Simulation summary

With DFT-HSE06, we obtain for orthorhombic HfSrBaS4 [#65] (ε_biax = +1% in the (001) plane, all other strains zero) a mean nearest-neighbour (NN) spacing of 2.652 angstrom, a minimum first-shell distance around S of 2.472 angstrom and a maximum distance from S to its first-shell neighbors of 2.581 angstrom. With DFT-PBEsol, we obtain for rhombohedral In2MnBa2O6 [#166] a formation energy of -1.79 eV per atom.